Computed values

We ran r2SCAN and r2SCAN+rVV10 on Hf$_{2}$Se$_{3}$S [P-3m1] and found that its optical dielectric constant is 9.07, its ionic contribution to the dielectric constant is 21.0, its refractive index is 3.01, its refractive index anisotropy (Δn) is 0.921, its reflectance in the transparent region below the gap is 0.251 and its high-frequency polarizability α$_{∞}$ is 25.7 Å³ per formula unit.

We ran HSE06 on BaBi2O4 [R-3m] and found that its optical dielectric constant is 4.39, its refractive index is 2.09, its refractive index anisotropy (Δn) is 0.197, its reflectance in the transparent region below the gap is 0.125 and its high-frequency polarizability α$_{∞}$ is 17.9 Å³ per formula unit.

We ran r2SCAN+U and HSE06 on Y2Co(SO4)2(TeO3)2 [P-1] and found that its optical dielectric constant is 3.17, its ionic contribution to the dielectric constant is 5.44, its refractive index is 1.78, its refractive index anisotropy (Δn) is 0.101, its reflectance in the transparent region below the gap is 0.079 and its high-frequency polarizability α$_{∞}$ is 28.7 Å³ per formula unit.

We ran HSE06 on Ba5OS4 [I4] and found that its optical dielectric constant is 4.22, its refractive index is 2.05, its refractive index anisotropy (Δn) is 0.003, its reflectance in the transparent region below the gap is 0.119 and its high-frequency polarizability α$_{∞}$ is 37.6 Å³ per formula unit.

When Ba2SrIrO6 [Fm-3m] is calculated with PBEsol+U, the optical dielectric constant is 6.74, the ionic contribution to the dielectric constant is 15.0, the refractive index is 2.60, the refractive index anisotropy (Δn) is 0.168, the reflectance in the transparent region below the gap is 0.197 and the high-frequency polarizability α$_{∞}$ is 24.1 Å³ per formula unit.

When ZnSc$_{2}$GeO$_{6}$ [R3] is calculated with r²SCAN, the optical dielectric constant is 4.28, the ionic contribution to the dielectric constant is 13.8, the refractive index is 2.07, the refractive index anisotropy (Δn) is 0.046, the reflectance in the transparent region below the gap is 0.121 and the high-frequency polarizability α$_{∞}$ is 13.4 Å³ per formula unit.

We ran r2SCAN and r2SCAN+rVV10 on FeSn$_{2}$(CN)$_{6}$ [P-3] and found that its optical dielectric constant is 3.97, its ionic contribution to the dielectric constant is 4.47, its refractive index is 1.99, its refractive index anisotropy (Δn) is 0.131, its reflectance in the transparent region below the gap is 0.110 and its high-frequency polarizability α$_{∞}$ is 27.3 Å³ per formula unit.

We ran HSE06 on Sr$_{2}$AlVO$_{6}$ [Fm-3m] and found that its optical dielectric constant is 4.96, its refractive index is 2.23, its refractive index anisotropy (Δn) is 0.000, its reflectance in the transparent region below the gap is 0.144 and its high-frequency polarizability α$_{∞}$ is 14.8 Å³ per formula unit.